Simulation summary

Within r²SCAN+rVV10, the Pd-Au-Zn compound PdAuZn (I4mm, no. 107) is found to have a formation energy from the elements of -0.37 eV/atom.

Within MS2, sodium barium arsenide (NaBaAs) (F4̄3m, no. 216) is found to have a formation energy from the elements of -0.88 eV/atom.

vanadium cobalt germanide (VCoGe) (F4̄3m, no. 216) was studied in rSCAN, where its formation energy from the elements equals -0.40 eV/atom.

Al₆P₂As₃Sb (P4̄m2, no. 115) was studied in DFT (PBEsol), where its formation energy from the elements equals -0.40 eV/atom.

Within r²SCAN+D4, cesium aluminum chloride (Cs₂AlCl₅) (I4mm, no. 107) is found to have a formation energy from the elements of -2.14 eV/atom.

Within PET-OMAD-S (machine-learned potential), Pd4Te3Se5 (P3m1) is found to have a formation energy from the elements of -0.33 eV/atom.

Within AM05, Rb4IBr3F4 (Amm2) (remark: doubtful: it includes the strain energy of another functional's geometry) is found to have a formation energy from the elements of -1.80 eV/atom.

rubidium palladium copper fluoride (Rb₂PdCuF₆) (Fm3̄m, no. 225) was studied in BLYP (remark: doubtful: it includes the strain energy of another functional's geometry), where its formation energy from the elements equals -2.26 eV/atom.

CuSr₂O₂Br (R3̄m, no. 166) was studied in optB88-vdW, where its formation energy from the elements equals -2.52 eV/atom.

the Y-Au-Sn compound YAu₂Sn (I4/mmm, no. 139) was studied in PET-MAD-S 1.6 (machine-learned potential), where its formation energy from the elements equals -0.70 eV/atom.

the Mo-Mn-Co-Pd compound Mo₆Mn₄CoPd (I4/mmm, no. 139) was studied in PET-OMat-S (machine-learned potential), where its formation energy from the elements equals 0.14 eV/atom.

the Ti-Nb-Mg compound Ti₂NbMg (P4/mmm, no. 123) was studied in PET-OMat-S (machine-learned potential), where its formation energy from the elements equals 0.08 eV/atom.

Within DFT (PBEsol), PtAu3 (P-6m2) is found to have a formation energy from the elements of 0.03 eV/atom.

Within SevenNet-l3i5 (machine-learned potential), the Ta-Nb-Mo-W compound Ta₂Nb₄Mo₃W₃ (Cm, no. 8) is found to have a formation energy from the elements of -0.09 eV/atom.

lanthanum zirconium arsenide (LaZrAs₂) (R3̄m, no. 166) was studied in optB88-vdW, where its formation energy from the elements equals -1.38 eV/atom.

RbClF (I4/mmm, no. 139) was studied in TPSS, where its formation energy from the elements equals -1.82 eV/atom.

PdNiSn (P4/nmm) was studied in r²SCAN+rVV10, where its formation energy from the elements equals -0.31 eV/atom.

Al₂ScCNO (R3̄m, no. 166) was studied in mBEEF (remark: doubtful: it includes the strain energy of another functional's geometry), where its formation energy from the elements equals -1.83 eV/atom.

Within SOGGA, PbHgCuLiTe₄ (I4̄, no. 82) is found to have a formation energy from the elements of -0.18 eV/atom.

Within hybrid DFT (HSE06), the Hf-Ru-Cu compound Hf₂RuCu (P4/mmm, no. 123) (remark: doubtful: it includes the strain energy of another functional's geometry) is found to have a formation energy from the elements of -0.50 eV/atom.

Within TM, Zn₂CdSeTe₂ (P3m1, no. 156) is found to have a formation energy from the elements of -0.37 eV/atom.

In2AuSn2 (P3m1) was studied in hybrid DFT (HSE06), where its formation energy from the elements equals -0.02 eV/atom.

Within PET-OMAD-S (machine-learned potential), PbGeSn₂S₃Se (Pm, no. 6) is found to have a formation energy from the elements of -0.41 eV/atom.

Within DFT (PBEsol), ordered AlP₀.₂₅As₀.₂₅Sb₀.₅ (P4̄m2, no. 115) is found to have a formation energy from the elements of -0.26 eV/atom.

Within TM, InB3Sb2As2 (Amm2) is found to have a formation energy from the elements of 0.43 eV/atom.

Within DFT (PBEsol), ordered Sn₀.₅Ge₀.₅Se₀.₅Te₀.₅ (R3m, no. 160) is found to have a formation energy from the elements of -0.26 eV/atom.

Hf₃C₂N (P3̄m1, no. 164) was studied in DFT-LDA (remark: doubtful: it includes the strain energy of another functional's geometry), where its formation energy from the elements equals -1.44 eV/atom.

Within MS2, the Nb-Cd-Ga compound NbCdGa₂ (P4/mmm, no. 123) (remark: doubtful: it includes the strain energy of another functional's geometry) is found to have a formation energy from the elements of -0.15 eV/atom.

ordered LiAl₀.₅Ga₀.₅S₁.₅Se₀.₅ (P1, no. 1) was studied in rVV10, where its formation energy from the elements equals -1.22 eV/atom.

Within SevenNet-0 (machine-learned potential), CuAg₂SbO₄ (P1, no. 1) is found to have a formation energy from the elements of -0.62 eV/atom.

Y3ScO6 (R-3) was studied in hybrid DFT (HSE06), where its formation energy from the elements equals -3.75 eV/atom.

SnSi4 (C2/m) was studied in DFT-LDA, where its formation energy from the elements equals 0.08 eV/atom.